Simulation summary

Sc3RhO6 in R3 by r2SCAN+rVV10 → magnetic moment per atom 0.00 μB per atom